[HSE06 ΔSCF on r2SCAN+rVV10 geometries] bare Si0.5Ge0.5(100) slab with surface dimers buckled in a p(2 × 2) pattern, C atom (bonded to 2 C and N) of intact adsorbed aniline, surface concentration Γ = 0.82 nm⁻² (remark: one random arrangement of the alloy; less sure, as electrons probably drifted into a level that the hole pulls down): BE(C 1s) relative to E_vac of the surface prior to adsorption (single-line experimental calibration) = 291.39 eV
[binary-encounter-Bethe (BEB) theory on G0W0 levels//ωB97X-D3(BJ)] gaseous CH2OH, name: hydroxymethyl radical (remark: not checked against measurements): electron energy at the peak of the ionisation cross section = 83 eV
[DD-PBE0 on HSE06 geometries] wurtzite aluminum nitride, scandium replacing aluminum complexed with zirconium replacing aluminum, charge -1, spin 1, about Cs symmetry, nucleus: Al with 4 N at 1.80 to 1.91 Å, 3.2 Å from the atom with the most spin, mean of 2 alike (remark: the isotropic part lacks core polarization): a_iso(²⁷Al) = 11.4 MHz, ²⁷Al dipolar hyperfine coupling b (A∥ = a_iso + 2b) = 0.71 MHz
[a mean-field microkinetic model on r2SCAN+rVV10//rev-vdW-DF2 (worse than guessing on published processes)] thermal Ni2Al3 ALD on Al-terminated Ni2Al3(10-11) with the amidinate precursor Ni(Me-amd)2 pulsed before the co-reactant Al(C2H5)3, doses: 10 Pa for 2 s then 100 Pa for 10 s, with 5 s purges, Me-amd: N,N'-dimethylacetamidinate (remark: this model missed its lab check; growth from the precursor alone may be false; the precursor already loosens a ligand as it lands; the model has no sink for the precursor's carbon, so any that stays limits growth; saturation is unsure, as dense layers rebuild the surface; no growth of Ni2Al3, with solid C favoured; that may be false, as this functional puts deposition too far uphill; the co-reactant alone keeps depositing its own metal): net Al growth per cycle at 300 °C = 0.043 atoms/nm², net Ni growth per cycle at 300 °C = 0.021 atoms/nm²
[G0W0@ωB97X-D3(BJ)//ωB97X-D3(BJ)] gaseous MnOCl, name: chlorooxomanganese (remark: not checked against measurements; spin-contaminated): binding energy of occupied level 13, counted from the highest, with levels of like energy grouped = 14.9 eV, binding energy of occupied level 14, counted from the highest, with levels of like energy grouped = 24.3 eV, binding energy of occupied level 15, counted from the highest, with levels of like energy grouped = 27.9 eV, binding energy of occupied level 16, counted from the highest, with levels of like energy grouped = 29.7 eV
[HSE06] cubic gallium arsenide, molybdenum interstitial, total spin moment of 1 μB in the +1 charge state and 0 μB in the 0 charge state (remark: from an extrapolated curve; such barriers missed their lab check, and real ones can be far lower): classical thermal barrier for hole capture from the 1D configuration-coordinate model, starting charge state 0 = 0.93 eV
[HSE06 ΔSCF on r2SCAN+rVV10 geometries] unpassivated germanium (100) in the p(2×2) tilted-dimer structure, O atom (in C4H10AlO; bonded to C and Al, and to Ge of the surface) of the adsorbed product of the step AlMe2(OiPr) → AlMe(OiPr)* + Me*, surface concentration Γ = 0.78 nm⁻² (remark: its lab check passed, but had no case like this; the product may have lower forms): BE(O 1s) relative to E_vac of the surface prior to adsorption (single-line experimental calibration) = 537.09 eV
[r2SCAN] single O atom inserted into amorphous Ti37Al27C36, ensemble average over cells (remark: not checked against measurements; the glass itself settled at a site, which makes this unsure; a site's energy may be too low, if the glass itself settled; a cell of the glass isn't fully settled; a most stable site has a host atom moved to another place, and a lower one may have been missed; a learned potential made the glass): zero-point correction to the solution energy at the most stable site (from triplet O2 gas) = 0.04 eV
[PBEsol] low-cristobalite SiO2(101) (single-silanol coverage: 4.9 nm⁻²), band of the O-H stretch of OH bonded to Hf and Si (one mode per cell) at the reacting site before the step Hf-O-H* + ZnEt2 → Hf-O-ZnEt* + C2H6 (earlier: HfCl4 binds at O-H and loses Cl as HCl, then H2O replaces the grafted group's Cl with OH, releasing HCl (three times)), slab model with a cell area of 1.6 nm² (remark: not checked against measurements): absolute IR intensity A per cell (E-field perpendicular to the surface) = 23 km/mol
[binary-encounter-Bethe (BEB) theory on G0W0 levels//ωB97X-D3(BJ)] gaseous CrO(OH), name: hydroxooxochromium (remark: not checked against measurements): total electron-impact ionization cross section at 70 eV = 7.29 Å², total electron-impact ionization cross section at 100 eV = 7.50 Å², total electron-impact ionization cross section at 200 eV = 6.58 Å², total electron-impact ionization cross section at 500 eV = 4.22 Å², total electron-impact ionization cross section at 1000 eV = 2.66 Å²
[RPBE//rev-vdW-DF2] reaction Ti(N(CH3)2)3(Cp)* → Ti(N(CH3)2)2(Cp)* + N(CH3)2* on Si-terminated C54-TiSi2(111) precovered with 17.6 Ti per nm², periodic surface cell of 1.82 square nanometres (remark: the surface itself rearranges; it binds differently on the clean surface): transition-state energy relative to that on the clean surface, both referenced to the gas phase = -1.36 eV
[r2SCAN] In-Zn-O in the amorphous phase (In:Zn at. ratio 2:1), In atom (bonded to 5 O; to 6 O without the defect; 2.37 Å from the defect) at an O vacancy holding one H (charge +1; as H on metal; the missing O was bonded to 4 In; nearest metals In at 2.1 Å, In at 2.2 Å, In at 2.4 Å, In at 2.8 Å and Zn at 3.7 Å) (remark: such values missed their lab check, which had only other elements; a learned potential made the glass; the structure isn't a minimum in HSE06): ¹¹⁵In quadrupolar coupling constant C_Q = -157 MHz, quadrupolar asymmetry parameter ηQ = 0.59
[r2SCAN] Ga-Zn-O in the amorphous phase (Ga:Zn at. ratio 1:2), O atom (bonded to 2 Ga and 1 Zn; 3.74 Å from the defect) at an O vacancy with one H 2.4 Å away (charge -1; as H on metal; the missing O was bonded to 1 Ga and 3 Zn; the metals nearest to the vacant site are Zn at 1.6 Å, Ga at 1.8 Å, Zn at 2.0 Å, Zn at 2.5 Å and Zn at 3.5 Å) (remark: not checked against measurements; a learned potential made the glass; metals trap two of the electrons, and in HSE06 such forms are almost never as stable as charge +1; without the cell's charged background, about 0.2 eV higher per unit of positive charge; with the core hole its sign may differ): O 1s binding energy shift in the initial-state approximation, relative to the O mean in the pristine film = 0.00 eV, defect-induced initial-state shift in the O 1s binding energy of the same atom = -0.11 eV
[r2SCAN on HSE06 geometries] sinoite (disilicon dinitride oxide), nitrogen on the oxygen site complexed with nitrogen on the oxygen site, charge -1, spin 1/2, about Cs symmetry, nucleus: O with 2 Si at 1.62 Å, 5.19 Å from the atom with the most spin, mean of 2 alike (remark: this charge is never the stable one; in a test radical the isotropic part was over 25% off the all-electron value): isotropic hyperfine parameter a for ¹⁷O = -3.15 MHz, anisotropic ¹⁷O hyperfine coupling constant b (A∥ = a + 2b) = -0.51 MHz
[HSE06 on r2SCAN geometries] In-Ga-O in the amorphous phase (In:Ga at. ratio 1:1), O atom (bonded to 2 In and 2 Ga; 3.42 Å from the defect) at interstitial H (charge +1; as a hydroxyl; nearest metals In at 2.4 Å, Ga at 2.4 Å, Ga at 2.5 Å, In at 2.6 Å and In at 3.8 Å) (remark: such values missed their lab check; a learned potential made the glass): ¹⁷O quadrupole coupling constant (C_Q) = 3.66 MHz
[rev-vdW-DF2//r2SCAN+rVV10] bare tetragonal SrTiO3(001), SrO-ended, after 2.5 O per nm² were each replaced by 2 Cl, removal of one surface atom as SrCl2(g), in-plane supercell area: 1.21 nm2 (remark: not checked against measurements; a rebuilt layer, which a real surface needn't reach; an upper bound): removal energy at the easiest site found, with any ligands taken from the surface = 3.54 eV